First-principles data

At the HSE06 level, a molybdenum-for-tin substitution (Mo_Sn) in trigonal Ir-Sn compound IrSn (P-3m1, trigonal) (on 1 of 18 sublattice sites) shows a substitutional energy of 1.5 eV. According to r²SCAN, Pb substituting for In in Nb3In (Pm-3n) (1 in 8) has a substitutional energy of 0.3 eV. According to r²SCAN, a cobalt-for-nickel substitution (Co_Ni) in tetragonal Mn-Rh-Ni compound Mn2Rh9Ni (P4/mmm, tetragonal) (on 1 of 4 sublattice sites) (remark: doubtful) has a substitutional energy of 0.4 eV. According to SCAN+rVV10, Nb substituting for Si in B20 NiSi (P213) (1 in 16) (remark: doubtful: it includes the strain energy of another functional's geometry) has a substitutional energy of 0.3 eV. According to GGA-PBEsol, a rhodium-for-iridium substitution (Rh_Ir) in B2 AlIr (on 1 of 16 sublattice sites) has a substitutional energy of -0.4 eV. According to SG4, a hydrogen-for-nitrogen substitution (H_N) in hexagonal Ti2InN (titanium indium nitride) (P6_3/mmc, hexagonal) (on 1 of 8 sublattice sites) has a substitutional energy of 3.8 eV. At the HSE06 level, a cadmium-for-gallium substitution (Cd_Ga) (site 4 of 6) in a sheet of Ga3SeS2 (on 1 of 18 sublattice sites) (remark: doubtful: it includes the strain energy of another functional's geometry) shows a substitutional energy of 1.4 eV. According to optB88-vdW, a gold-for-zinc substitution (Au_Zn) (next to 8 Mg and 4 Zn) in monoclinic ordered Mg0.625Zn0.375 (C2/m, monoclinic) (on 1 of 12 sublattice sites) (remark: doubtful: it includes the strain energy of another functional's geometry) has a substitutional energy of -1.2 eV. At the GGA-PBEsol level, a germanium-for-gallium substitution (Ge_Ga) in monoclinic ordered AgGaSe1.5Te0.5 (C2, monoclinic) (on 1 of 8 sublattice sites) shows a substitutional energy of 1.4 eV. At the HSE06 level, a germanium-for-antimony substitution (Ge_Sb) in orthorhombic ordered In0.5Ga0.5As0.75Sb0.25 (Fmm2, orthorhombic) (on 1 of 4 sublattice sites) (remark: doubtful: it includes the strain energy of another functional's geometry) shows a substitutional energy of 1.1 eV. At the r2SCAN+SOC level, La substituting for Sr in SrPdIn4 (P21/m) (1 in 4) (remark: doubtful: it includes the strain energy of another functional's geometry) shows a substitutional energy of -0.6 eV. According to r2SCAN+D3(BJ)-ATM, a palladium-for-beryllium substitution (Pd_Be) in orthorhombic beryllium silicon nitride (Pna2_1, orthorhombic) (on 1 of 8 sublattice sites) has a substitutional energy of 6.9 eV. According to LDA, a phosphorus-for-oxygen substitution (P_O) (4-fold site) in orthorhombic perovskite lanthanum scandate (on 1 of 24 sublattice sites) (remark: doubtful: it includes the strain energy of another functional's geometry) has a substitutional energy of 8.3 eV. According to optB88-vdW, a bismuth-for-yttrium substitution (Bi_Y) in M-type yttrium tantalate (on 1 of 8 sublattice sites) (remark: doubtful: it includes the strain energy of another functional's geometry) has a substitutional energy of 6.8 eV. At the HSE06 level, a tungsten-for-silicon substitution (W_Si) in Heusler FeCo2Si (on 1 of 8 sublattice sites) (remark: doubtful: it includes the strain energy of another functional's geometry) shows a substitutional energy of 4.3 eV. At the PET-OMAD-S (machine-learned potential) level, a palladium-for-iridium substitution (Pd_Ir) (next to 6 Ir and 6 Ta) in tetragonal Ta-Ir compound Ta4Ir5 (I4/mmm, tetragonal) (on 1 of 15 sublattice sites) shows a substitutional energy of 0.5 eV. According to HSE06, a tellurium-for-tin substitution (Te_Sn) in ilmenite zinc metastannate (on 1 of 8 sublattice sites) has a substitutional energy of 3.4 eV. At the vdW-DF3-opt2 level, Re substituting for Ti in A15 Ti3Ir (Pm-3n) (1 in 24) (remark: doubtful: it includes the strain energy of another functional's geometry) shows a substitutional energy of -0.4 eV. According to rev-vdW-DF2, Co substituting for Nb in Nb3Ir (Pm-3n) (1 in 24) (remark: doubtful: it includes the strain energy of another functional's geometry) has a substitutional energy of 0.9 eV. At the GGA-PBEsol level, a nickel-for-cobalt substitution (Ni_Co) in tetragonal ScFeCo2C (scandium iron cobalt carbide) (P4/mmm, tetragonal) (on 1 of 12 sublattice sites) shows a substitutional energy of 0.0 eV. According to GGA-PBEsol, an arsenic-for-nitrogen substitution (As_N) in rhombohedral Zr6NO (R-3, rhombohedral) (on 1 of 4 sublattice sites) has a substitutional energy of 3.2 eV. According to r²SCAN, a hafnium-for-titanium substitution (Hf_Ti) (site 2 of 2) in monoclinic Ba2LaTi3O9 (barium lanthanum titanium oxide) (P2/m, monoclinic) (on 1 of 6 sublattice sites) (remark: doubtful) has a substitutional energy of -0.5 eV. According to r²SCAN, a silver-for-zinc substitution (Ag_Zn) (site 1 of 4) in monoclinic Hg3Zn4Te7 (mercury zinc telluride) (Cm, monoclinic) (on 1 of 12 sublattice sites) has a substitutional energy of 1.2 eV. According to r²SCAN, a niobium-for-vanadium substitution (Nb_V) in cubic FrVN2 (francium vanadium nitride) (Fd-3m, cubic) (on 1 of 8 sublattice sites) has a substitutional energy of -0.3 eV. At the r²SCAN level, Fe substituting for Pd (5-fold site) in Y2Pd3ZnSi4 (P-4m2) (1 in 12) shows a substitutional energy of 1.0 eV. According to GGA-PBEsol, a niobium-for-zirconium substitution (Nb_Zr) in cubic ordered Hf0.5Zr0.5Al2 (F-43m, cubic) (on 1 of 4 sublattice sites) has a substitutional energy of 0.8 eV. At the GGA-PBEsol level, an indium-for-lead substitution (In_Pb) in monoclinic PbTi3O7 (lead titanium oxide) (P2_1/m, monoclinic) (on 1 of 4 sublattice sites) (remark: doubtful: the cell isn't fully relaxed) shows a substitutional energy of 0.8 eV. At the r2SCAN+rVV10 level, a silicon-for-phosphorus substitution (Si_P) (site 4 of 4) in trigonal B3P2Sb (P3m1, trigonal) (on 1 of 16 sublattice sites) (remark: doubtful) shows a substitutional energy of 0.7 eV. At the GGA-PBEsol level, a strontium-for-lanthanum substitution (Sr_La) (next to 6 La, 2 Mg and 6 Zn) in orthorhombic ordered Mg0.25Zn0.75La (Pmmm, orthorhombic) (on 1 of 16 sublattice sites) shows a substitutional energy of 0.3 eV. At the HSE06 level, an oxygen-for-nitrogen substitution (O_N) (next to 6 Hf) in trigonal ordered Hf0.5Zr0.25Ti0.25N (P3m1, trigonal) (on 1 of 16 sublattice sites) shows a substitutional energy of -1.5 eV. According to optB88-vdW, a sodium-for-hafnium substitution (Na_Hf) (site 2 of 2) in rhombohedral Hf2Zr2WC5 (hafnium zirconium tungsten carbide) (R3m, rhombohedral) (on 1 of 6 sublattice sites) (remark: doubtful: it includes the strain energy of another functional's geometry) has a substitutional energy of 6.9 eV. At the r²SCAN level, a nitrogen-for-oxygen substitution (N_O) (next to 2 Ir and 1 Ru) in orthorhombic RuIrO4 (ruthenium iridium oxide) (Cmmm, orthorhombic) (on 1 of 16 sublattice sites) shows a substitutional energy of 2.2 eV.